Simulation summary

We ran r2SCAN+rVV10 on RbNpCl4 in C2/c and found that its mean atomic volume is 31.1 Å3/atom.

We ran r²SCAN on the Sc-Au-Zn-Ga compound Sc₄Au₂ZnGa in No. 166 and found that its mean atomic volume is 19.1 Å3/atom.

We ran r2SCAN+rVV10 on Tl₂BeBr₄ (thallium beryllium bromide) in No. 11 and found that its mean atomic volume is 29.7 Å3/atom.

When Na₃NdEr₂Se₆ (sodium neodymium erbium selenide) in No. 12 is calculated with r2SCAN+rVV10, the mean atomic volume is 25.3 Å3/atom.